Computed values

formula  case  functional  remark  result
clean Ni(111) single-crystal surface  ordered monolayer of the alcohol C8H18O (R-OH → RO* + ½ H2, R = octyl), areal density 3.85 nm⁻², 1-molecule supercell  BEEF-vdW on rev-vdW-DF2 geometries  this kind of calculation missed its lab check; such changes were mostly too negative  work function change upon coating -1.77 eV
adsorbate-free MgO(100)  ordered monolayer of the carboxylic acid C5H10O2 (R-COOH → RCOO* + H*, R = butyl, H* on a surface anion), areal density 3.25 nm⁻², 2-molecule supercell  r2SCAN+rVV10 on rev-vdW-DF2 geometries  this kind of calculation missed its lab check; such changes were mostly too negative  ΔΦ (vacuum level shift, no band bending) 0.52 eV
clean Al(111) single-crystal surface  ordered monolayer of the alcohol C10H5F17O (R-OH → RO* + ½ H2, R = 1H,1H,2H,2H-perfluorodecyl), areal density 2.9 nm⁻², 1-molecule supercell  BEEF-vdW on rev-vdW-DF2 geometries  this kind of calculation missed its lab check; such changes were mostly too negative; a thicker slab binds a little more weakly  work function change upon coating -0.61 eV
bare (001) facet of the β polymorph of Mo₂N  ordered monolayer of the carboxylic acid C19H38O2 (R-COOH → RCOO* + ½ H2, R = octadecyl), areal density 3.69 nm⁻², 2-molecule supercell  rev-vdW-DF2  this kind of calculation missed its lab check; r2SCAN+rVV10's magnetism here may be an artefact; such changes were mostly too negative  work function change upon coating -0.91 eV